DFT results

r2SCAN-D4//ωB97X-D3(BJ) gives the gas-phase dissociative electron attachment e⁻ + PhNHMe → Ph⁻ + NHMe (parent molecule: N-methylaniline) (remark: not checked against measurements) a minimum energy thermochemically required for the reaction at 0 K of 3.12 eV.